Within GGA-PBEsol, Rb₂WCl₆ in Fm-3m is found to have a bulk modulus B of 15 GPa.

Within GGA-PBEsol, Zr2HfN3 in P-3m1 is found to have a bulk modulus B of 273 GPa.

AgPO3 in Fd-3m was studied in GGA-PBE, where its bulk modulus B equals 198 GPa.

Within PET-OMat-S (machine-learned potential), MnCoPdNi in Pmmm is found to have a bulk modulus B of 134 GPa.

La₂Ag₄TlCd in P4/mmm was studied in MACE-MPA-0 (machine-learned potential), where its bulk modulus B equals 54 GPa.

HfWSi in P3m1 was studied in vdW-DF2, where its bulk modulus B equals 138 GPa.

Fe₂Co₃Ni in P3m1 was studied in EAM (force field), where its bulk modulus B equals 150 GPa.

In₃B₂As₅ in R3m was studied in PET-OMat-S (machine-learned potential), where its bulk modulus B equals 61 GPa.

B20 RuSi was studied in r²SCAN, where its bulk modulus B equals 222 GPa.

Within LDA, rock-salt InN in Fm-3m is found to have a bulk modulus B of 195 GPa. Experimentally, it has a bulk modulus of 170 GPa (rocksalt).

hexagonal WSi₂ in P6₄22 was studied in GGA-PBE, where its bulk modulus B equals 220 GPa. In the lab, WSi2 (I4/mmm) shows a bulk modulus of 222 GPa.

NiAl₂ in I4/mmm was studied in GGA-PBEsol, where its bulk modulus B equals 134 GPa.

Within MACE-MPA-0 (machine-learned potential), HfTiSi₂O₈ in I-4m2 is found to have a bulk modulus B of 212 GPa.

ZrSn3S4Se4 in P3m1 was studied in PET-MAD-S 1.6+D3(BJ) (machine-learned potential), where its bulk modulus B equals 38 GPa.

Within SevenNet-0 (machine-learned potential), Pr₂CuS₄ in I4/mmm is found to have a bulk modulus B of 92 GPa.

Within SevenNet-l3i5 (machine-learned potential), AlV₃O₆ in Pm (remark: doubtful: it relaxed to a cell whose proportions differ from the given one's by over 8%) is found to have a bulk modulus B of 160 GPa.